First-principles data

formula	space group	theory	remark	result
Pm-3m CsBr(110) on R-3m Tl2O(0001)	-	r2SCAN+rVV10 with HSE06 band edges	-	valence offset (film less substrate) -1.57 eV; conduction offset (film less substrate) 3.03 eV
P4/mmm FePt (100)/Cmcm NaAlF4 (010)	-	r2SCAN+rVV10 with HSE06 band edges	this method failed a lab check: a barrier's change between two metals on one substrate	electron barrier 1.81 eV; hole barrier 7.48 eV
In (101)/rock salt-type KCl (001) interface	-	r2SCAN+rVV10 with HSE06 band edges	-	electron barrier 2.89 eV
Amm2 BaTiO3(100) on R-3m TlBiS2(01-12)	-	r2SCAN+rVV10 with HSE06 band edges	-	valence offset (film less substrate) -2.63 eV; conduction offset (film less substrate) 0.493 eV
Cmcm SnSe (010) on top of I-42m Cu2CdSiTe4 (001)	-	r2SCAN+rVV10 with HSE06 band edges	-	valence offset (film less substrate) 0.0609 eV; conduction offset (film less substrate) -0.589 eV
Fm-3m InTe(100) on Pca21 ZrO2(100)	-	r2SCAN+rVV10	-	shortest distance across 2.30 Å; interface dipole -0.295 eV
F-43m CdTe (110) on top of R-3m AgScO2 (01-12), coincidence cell 2	-	r2SCAN+rVV10 with HSE06 band edges	-	valence offset (film less substrate) 1.35 eV; conduction offset (film less substrate) -0.877 eV
Pnma Ca2Ge (001)/Pnma Ca2Si (001)	-	r2SCAN+rVV10	-	work of separation 1.68 J/m²; shortest distance across 2.97 Å; interface dipole 0.0533 eV
P6_3/mmc MnBi (10-11)/P4/mmm MnPt (110)	-	r2SCAN+rVV10	-	work of separation 2.24 J/m²; shortest distance across 2.52 Å; contact potential -1.06 eV
F-43m AlSb(110) on I-42m Cu2ZnGeS4(110)	-	r2SCAN+rVV10	-	work of separation 0.872 J/m²; shortest distance across 2.30 Å; interface dipole -0.459 eV
Fm-3m BaF2 (111) on top of P6_3/mmc Li3P (10-10)	-	r2SCAN+rVV10 with HSE06 band edges	-	valence offset (film less substrate) -5.79 eV; conduction offset (film less substrate) 1.76 eV
Au (001)/HfO2 (100) (polar orthorhombic hafnia type) interface	-	r2SCAN+rVV10	-	spacing 2.12 Å
Fm-3m LaBi (100)/F-43m CdTe (100)	-	r2SCAN+rVV10	this method failed a lab check: work of separation	work of separation 0.854 J/m²
I-42d MgGeP2(001) on P4/nmm LaSF(001)	-	r2SCAN+rVV10 with HSE06 band edges	-	valence offset (film less substrate) 2.01 eV; conduction offset (film less substrate) 1.74 eV
P4_2/mnm RuO2 (110)/P6_3mc CdS (11-20)	-	r2SCAN+rVV10	-	shortest distance across 1.66 Å; interface dipole 0.328 eV
La2ZnBi4(101) slab	P-4m2	r2SCAN+rVV10	-	surface energy 0.86 J/m²